AlB₇N₈ in #25
functional: rev-vdW-DF2
remark: doubtful
mean electron mass: 0.93 electron masses

Pb2BiTaO6 in Amm2, +1% biaxial strain in the (001) plane, other dimensions held
functional: DFT (PBEsol)
mean electron mass: 0.54 electron masses

Na2ZnSiO4 in C2221
functional: LAK
mean electron mass: 0.43 electron masses

portlandite (CaH₂O₂), +1.5% isotropic strain within the (0001) plane
functional: PBE+D3(BJ)
mean electron mass: 0.48 electron masses

ScGaO3 in Cm
functional: rVV10
mean electron mass: 0.43 electron masses

Ga₅ScN₆ in #146, at the lattice parameters of Ga₅AlN₆
functional: mBJ
mean electron mass: 0.30 electron masses

2H-WTe₂ in #194
functional: rVV10
mean electron mass: 0.45 electron masses

β-Si₃N₄, uniaxial [0001] strain of +0.8%
functional: GFN1-xTB (tight binding)
mean electron mass: 1.30 electron masses
measured: Si3N4 (amorphous): electron mass = 0.5 m_e (film, approximate value)